DFT results

When Ca1 F4 Rb2 (I4/mmm) is calculated with PET-MAD-S 1.6 (machine-learned potential), the formation energy is -3.50 eV/atom.
We ran MS-PBEl on Ga2 Pt1 Rh1 Ti2 (P-6m2) and found that its formation energy is -0.86 eV/atom.
We ran HSE on Al2 Pt1 Ti1 (Fm-3m) (remark: doubtful: it includes the strain energy of another functional's geometry) and found that its formation energy is -0.81 eV/atom.
When ordered TaAs0.25P1.75 (P1) is calculated with GGA-PBEsol, the formation energy is -0.74 eV/atom.
We ran LDA on Pt3SSe2Te3 (P3m1) (remark: doubtful: it includes the strain energy of another functional's geometry) and found that its formation energy is -0.33 eV/atom.
When Ag1 Ga1 Mg2 S4 (I-42m) is calculated with PET-MAD-S 1.6 (machine-learned potential), the formation energy is -1.17 eV/atom.
We ran r²SCAN on In2 Se4 Sn1 (C2/m) and found that its formation energy is -0.58 eV/atom.
When Ag4 Ba1 Ca1 Si4 (Cmmm) is calculated with LDA (remark: doubtful: it includes the strain energy of another functional's geometry), the formation energy is -0.31 eV/atom.
When I1 In3 S1 Te1 (P3m1) is calculated with r²SCAN, the formation energy is -0.45 eV/atom.
When Cu1 Hf1 Ta1 (I4mm) is calculated with GGA-PBEsol, the formation energy is 0.05 eV/atom.
We ran PET-OMAD-S (machine-learned potential) on HfV2C2 (R-3m) and found that its formation energy is -0.62 eV/atom.
We ran SCAN on Ag1 Ni1 Zr2 (Fm-3m) (remark: doubtful: it includes the strain energy of another functional's geometry) and found that its formation energy is -0.13 eV/atom.
We ran LDA on Ca3 Cu2 Fe1 O6 (C2/m) (remark: doubtful: it includes the strain energy of another functional's geometry) and found that its formation energy is -2.23 eV/atom.
We ran HSE on Cd1 Hg1 Te4 Zn2 (Cm) and found that its formation energy is -0.52 eV/atom.
We ran rVV10 on Ga2 S4 Te1 (C2/m) and found that its formation energy is -0.54 eV/atom.
We ran r²SCAN on N2 Ti3 (R3m) (remark: doubtful: two programs disagree under PBEsol) and found that its formation energy is -1.58 eV/atom.
When C1 N2 Nb1 Ta2 (Cm) is calculated with SevenNet-l3i5 (machine-learned potential), the formation energy is -0.84 eV/atom.
We ran GGA-PBEsol on Sr2CdB2O6 (C2/m) and found that its formation energy is -2.54 eV/atom.
We ran HSE on Hg2 Mg2 S3 Te1 (Cmmm) and found that its formation energy is -0.65 eV/atom.
We ran GGA-PBEsol on In1 N3 W1 (R3c) and found that its formation energy is -0.11 eV/atom.
We ran r²SCAN on As3 Ba4 Bi1 O10 (P1) and found that its formation energy is -2.21 eV/atom.
When K5AuI4 (I4/mmm) is calculated with r²SCAN, the formation energy is -1.50 eV/atom.
We ran RPA@r2SCAN on Pt1 Rh2 Zn1 (Cmmm) (remark: doubtful: it includes the strain energy of another functional's geometry) and found that its formation energy is -0.23 eV/atom.
We ran HSE on Hg1 In1 Sc2 (Fm-3m) and found that its formation energy is -0.50 eV/atom.